{"formula": "α-cristobalite SiO2(101) with a single-silanol density of 4.9 nm⁻²", "case": "band of the Si-O stretch of OH bonded to Si (mixed with the motion of the slab's own bonds; one mode per cell) at the reacting site before the step O-HfBr3* + H2S → O-HfBr2(SH)* + HBr (earlier: HfBr4 binds at O-H and loses Br as HBr), 1.6 nm² cell", "xc": "rev-vdW-DF2", "remark": "such values missed their lab check in r2SCAN+rVV10", "harmonic frequency [cm⁻¹]": 937}